First-principles data

Calculations on the Mg-Ag-Zn compound MgAg5Zn2 (space group I4/mmm) with PET-OMAD-S (machine-learned potential) yield a V/N of 16.1 A^3/atom.

Calculations on Ti4S5Te3 (space group Pm) with MS-PBEl yield a calculated band-gap energy of 0.00 eV.

With MACE-MPA-0 (machine-learned potential), we obtain for the strontium calcium tin oxide SrCaSn2O6 (space group P4/mmm) (remark: without LO-TO splitting) a highest-frequency Γ mode without LO–TO splitting of 773 1/cm.

With PBEsol, we obtain for the scandium nickel silicide Sc3Ni2Si4 (space group C2/m) a density of electronic states g(E) within roughly 0.2 eV on either side of the Fermi level of 0.482 states/eV per atom.

With PBEsol0, we obtain for Hg2Cd2S3Se (space group Pm) (ε_biax = -0.75% in the (010) plane) a calculated band-gap energy of 1.48 eV.

With PBEsol, we obtain for Ni3CoPd2Ir2Si4 (space group Fmm2) a density of electronic states g(E) within roughly 0.4 eV on either side of the Fermi level of 0.535 states/eV per atom.

Calculations on NiCl3 (space group R-3c) with HSE12 yield a largest on-site spin moment of 1.339 μB.

With PBEsol, we obtain for the calcium lanthanum selenide CaLa3Se4 (space group Cmmm) a V/N of 26.8 A^3/atom.

Calculations on InAsS2 (space group C2/m) with HSE06 yield a calculated minimum vertical band gap of 1.776 eV.

Calculations on the Co-Ni-Cu-Al compound CoNi2Cu3Al6 (space group Pm) (ε_biax = +4.5% in the (001) plane) with r2SCAN (remark: doubtful) yield a strain energy of 34.27 meV atom⁻¹ and a direction-averaged in-plane stress σ_ip (positive for tension) of 9.472 GPa.

Calculations on MnAt2 (space group C2/m) with MS1 yield a net spin moment of 0.00 Bohr magnetons per atom.

With SevenNet-0 (machine-learned potential), we obtain for YAu2Ga2 (space group P4/nmm) a V/N of 20.2 A^3/atom.

Calculations on ZnCu2GeSe3Te (space group Cm) with PBEsol yield a ⟨d⟩ from the Ge site to its 4 NNs of 2.480 Å.

With LDA, we obtain for GaAl3P4 (space group Pmm2) (+1.5% biaxial strain in the (100) plane, other dimensions held) a calculated band-gap energy of 1.44 eV.

With LDA, we obtain for BeCd5S3Te3 (space group Cm) (ε_biax = -1.2% in the (001) plane) a calculated minimum vertical band gap of 0.539 eV.

Calculations on the indium manganese vanadium fluoride InMnVF6 (space group P312) (-2.4% uniaxial deformation along [11-20]) with r2SCAN yield a cell parameter a of 5.540 Å, a cell length c of 5.754 Å, a calculated density of 3.712 g/cm³, an avg. NN distance r_NN of 2.050 Å, a shortest center-to-vertex distance in the V coordination polyhedron of 1.930 Å and a longest center-to-vertex distance in the V coordination polyhedron of 1.979 Å.

Calculations on CdAu2SiS2Se2 (space group Fmm2) with PBEsol yield an E_f of -0.25 eV per atom.

With r2SCAN, we obtain for CsRbOsO4 (space group I-4) an elastic modulus C33 of 18.24 GPa, an elastic modulus C44 of 1.49 GPa and a Voigt-Reuss-Hill Poisson ratio ν_VRH of 0.412.

Calculations on the Hf-Zn compound Hf3Zn5 (space group Pmmm) with LDA (remark: doubtful: it includes the strain energy of another functional's geometry) yield an E_f of -0.14 eV per atom.

With PBEsol+D3(BJ), we obtain for C4H12CuN2O4 (space group P21/c) (at 1 GPa) a net spin moment of 0.04 Bohr magnetons per atom.

Calculations on RaMgPH (space group P3m1) with DD-RSH-CAM yield a calculated minimum vertical band gap of 3.132 eV.

With PET-OMat-S (machine-learned potential), we obtain for LuZrBi (space group P4/nmm) an incompressibility of 64 GPa.

Calculations on D022 Ni3V with PBEsol yield a density of electronic states g(E) within roughly 0.2 eV on either side of the Fermi level of 0.660 states/eV per atom and a mean Fermi speed of 2.740 10⁵ m/s.

With r2SCAN, we obtain for BaAl4O7 (space group C2/c) (remark: doubtful) a hole conductivity effective mass (directional harmonic mean) of 1.801 m₀.

With PET-MAD-S 1.6 (machine-learned potential), we obtain for BeCu2PbTe4 (space group I-4) an incompressibility of 46 GPa.

Calculations on HfK2Br5I (space group I4mm) with M11 yield a calculated minimum vertical band gap of 8.718 eV and an optical transition energy (median) of 14.17 eV.

With LDA, we obtain for PF3 (space group Ama2) (at p = 8 GPa) an electron effective mass of 1.96 m₀.

With MACE-MPA-0 (machine-learned potential), we obtain for Sr5Te4Se (space group C2/m) an E_f of -1.82 eV per atom.

With LDA (VWN), we obtain for the Ru-Pd compound RuPd5 (space group C2/m) a calculated band-gap energy of 0.00 eV.

With SCAN+rVV10, we obtain for MnGeO2 (space group Cmc21) (+2% biaxial strain in the (010) plane, other dimensions held) a calculated band-gap energy of 1.15 eV.

Calculations on Pb3MgS3Se (space group R3m) ((0001) in-plane biaxial strain of +4.5%, no out-of-plane cell relaxation) with r2SCAN yield an absorption edge at α = 10 μm⁻¹ of 2.331 eV, a power reflection coefficient at 589 nm of 38.20 %, a 589 nm refractive index of 4.219, an extinction coefficient k at 589 nm of 0.260, a 193 nm refractive index of 1.050 and an extinction coefficient k at 193 nm of 1.426.

Calculations on the Dy-Fe-Cd compound DyFe8Cd3 (space group R3m) with PBE yield a V/N of 15.0 A^3/atom.